DFT results

monoclinic Pd₃Co₂In₂ [C2/m, monoclinic] (+3% biaxial strain in the (100) plane, other dimensions held) was studied in DFT (PBEsol), where its mean distance to the nearest neighbour equals 2.578 Å, its shortest distance from Pd to its first shell of neighbours equals 2.713 Å and its longest distance from Pd to its first shell of neighbours equals 3.000 Å.

CsBaP [F-43m] was studied in DFT (LDA), where its mean electron mass equals 0.26 electron masses.

tetragonal SrAu₂P₂ [I4/mmm, tetragonal] was studied in PET-OMat-S (machine-learned potential), where its lowest optical phonon at the zone centre (negative if imaginary) equals -69.20 cm⁻¹.

tetragonal PbWF₆ [I4/m, tetragonal] was studied in MACE-MPA-0 (machine-learned potential) (remark: doubtful), where its bulk modulus equals 45 GPa.

rhombohedral Li₂SiTeO₆ [R3, rhombohedral] was studied in PBE0+SOC, where its volume equals 10 Å³ per atom.

Within DFT (PBEsol), orthorhombic Zr₂Fe₂Ir₄CoNi₃Ga₄ [Fmm2, orthorhombic] is found to have a density of 12.10 g/cm³, a mean distance to the nearest neighbour of 2.551 Å, a lattice constant a of 7.944 Å, a lattice constant b of 7.953 Å, a lattice constant c of 13.70 Å and a mean distance from the Zr site to its 12 nearest neighbours of 2.753 Å.

Within hybrid DFT (HSE06), dolomite CaMgC₂O₆ [R-3, rhombohedral] is found to have a calculated band gap of 7.2 eV.

Within DFT (r2SCAN), hexagonal CaSn₂Bi₂ [P6₃/mmc, hexagonal] is found to have a calculated band gap of 0.0 eV.

Within optPBE-vdW, monoclinic Sn₂PtS₆ [C2/m, monoclinic] is found to have an energy of formation of -0.5 eV per atom.

orthorhombic ordered K₀.₅Na₀.₅NbO₃ [Pmm2, orthorhombic] was studied in AM05, where its calculated band gap equals 2.0 eV.

Within DFT (LDA), SeTe [C2/m] (-2% biaxial strain in the (001) plane) (remark: doubtful: it relaxed to a cell whose proportions differ from the given one's by over 8%) is found to have a volume of 29 Å³ per atom.

Within DFT (PBEsol), trigonal Nb₄Ga₂BC [P-31m, trigonal] is found to have a density of states within about 0.4 eV of the Fermi level of 0.361 states/eV per atom.